First-principles data

Si(100)-(2×1) with two H atoms per dimer, one at each end, V atom (in C6H14O3V; bonded to 3 O, and to Si of the surface) of the adsorbed product of the step Si-H* + VO(OiPr)3 → Si-VO(OiPr)2* + iPrOH, at a coverage of 0.85/nm² / PBEsol ΔSCF on r2SCAN+rVV10 geometries (remark: not checked against measurements; the product may have lower forms; less sure, as electrons probably drifted into a level that the hole pulls down; less sure for a transition metal in a compound) / core-level V 2p3/2 binding-energy shift (relative to V bonded to 4 O in gaseous VO(OiPr)3) -2.00 eV